Crystal, Space group, Case, Method, Remark, Ionization potential [eV], expt.
α-quartz SiO2, P3121, "(0001) surface, 9.2 Å film", PW91, -, 8.18, SiO2 (amorphous): ionisation energy 9.4 eV
PbCdTe2, R3m, "sheet, 1 layer", PBE+D3(BJ), doubtful, 5.56, -
B1 CaSe(001) slab, -, 8.9 Å thick layer, RPBE, -, 4.57, -
tetragonal ScInN₂(001) slab, #141, 9.1 Å thick layer, DFT-PBEsol, -, 3.88, -